Calculated properties

Crystal & Space group & System & Functional & Result \\
\hline
BaTiV2O8 & C2/m & (110) surface, 14.1 Å film & GGA-PBEsol & mean nearest-neighbor separation 1.769 Å; slab thickness between the outermost nuclei 12.64 Å; shortest interatomic distance 1.621 Å \\
Nb2Ru6B & Fm-3m & (111) surface, 18.2 Å film & r2SCAN+D3(BJ)-ATM & near-Fermi-level density of states (DOS, window half-width ≈ 0.2 eV) 0.817 states/eV per atom \\
dicobalt boride (Co$_2$B) & I4/mcm, #140 & silver at the cobalt position (AgCo), 1 in 16 & r2SCAN+rVV10 & near-Fermi-level density of states (DOS, window half-width ≈ 0.4 eV) 0.680 states/eV per atom; spin polarization near E$_F$ -62.39 %; total spin moment per cell 19.66 μ_B; maximum spin magnetic moment on a single atom 1.531 μ_B \\
NbWPd$_2$Si$_2$ & P2$_1$/m, #11 & (010) surface, 3.7 Å film & PBEsol+DMFT & computed band gap E$_g$ 0.00 eV \\